Computed values

crystal, case, theory, remark, ionization potential [eV]
WSTe, sheet, DFT (PBEsol), doubtful, 4.43
W2Se3S, "sheet, +1.2% biaxial strain in its plane", DFT (PBE), doubtful, 5.13
BrGe2P, atomically thin sheet, DFT (PBE), -, 5.50
TeI, "sheet, -1.5% biaxial strain in its plane", WC, -, 5.32
ordered W0.5Mo0.5S2, "atomically thin sheet, uniaxial strain of +2% in the sheet plane, transverse to the shortest primitive vector", DFT (r2SCAN), -, 5.94
CdInAlTe4, sheet, PBE+D3(BJ), -, 4.51
S2Sn, atomically thin sheet, DFT (PBE), -, 7.13
WSSe, sheet, DFT (PBE), doubtful, 5.04